First-principles data

Compound  Space group  System  Method  Remark  CBM depth below vacuum [eV]  measured
chalcopyrite CdGeAs2  I-42d  (110) surface, 8.4 Å film  DFT (LDA)  -  4.4  -
CsCdBr3  P63/mmc  (10-10) surface, 19.8 Å film  RPBE  -  2.5  -
(11-20) ZnMgSSe surface  R3m  8.0 Å thick film  DFT-r2SCAN  -  3.3  -
(11-20) HfPdO3 surface  R-3  5.5 Å thick film  DFT-r2SCAN  doubtful: the cells may differ in a second way, such as a distortion that only some of them made, so their differences needn't come from the stated change  4.8  -
In6Se3Te2S  Cm  nanosheet, 2-layer-thick film  PBEsol+D3  doubtful  4.4  -
(11-20) α-germanium monotelluride surface  R3m  22.9 Å thick film  optB86b-vdW  -  4.3  GeTe (R3m): electron affinity = 4.2 eV (2e+20 carriers per cm³, from Al-Al2O3-GeTe junction, tunnelling)
(11-20) wurtzite beryllium telluride surface  P63mc  8.0 Å thick film  DFT-HSE06  -  2.9  -
(100) monoclinic GaInO3 surface  -  12.7 Å thick film  DFT-PBE  -  4.8  -
(11-20) Al4P3As surface  R3m  9.8 Å thick film  DFT-PBE  -  4.6  -
(11-20) AlBAs2 surface  R3m  13.0 Å thick film  DFT-PBE  -  4.5  -
alpha-Ga2O3  R-3c  (0001) surface, 6.7 Å film  HSE06@PBE  -  3.5  Ga2O3 (β): electron affinity = 4 eV (bulk)
Sb2S3  -  sheet  HSE06@PBE  -  4.0  -